First-principles data

We ran r2SCAN + T-matrix and Boltzmann transport on a boron substitutional on zinc in zincite (ZnO) (charge state +1, free-carrier scattering neglected, defect concentration 1 × 10²⁰ cm⁻³, T = 300 K, RTA) (remark: this method missed its lab check on dopants that give free carriers; the defect's scattering is probably a little low) and found that its frequency up to which the spectral thermal conductivity integrates to 50% of κ$_{lat}$ is 1.9 THz and its phonon mean free path (MFP) at which cumulative κ reaches 50% of the total is 120 nm.